Computed values

With r²SCAN+U, we obtain for K<sub>3</sub>Ni<sub>2</sub>O<sub>4</sub> (space group P2<sub>1</sub>/m) a B/G ratio of 2.36, a longitudinal sound velocity v<sub>L</sub> of 4.68 km/s, a transverse elastic wave velocity v<sub>t</sub> of 2.44 km/s, an average speed of sound of 2.73 km/s, a Debye temperature (Θ<sub>D</sub>) of 323 K and an amorphous limit of the lattice thermal conductivity of 0.84 W/m-K.
Calculations on Y2CoCu (space group P21/m) with DFT-r2SCAN yield a bulk modulus of 64 GPa.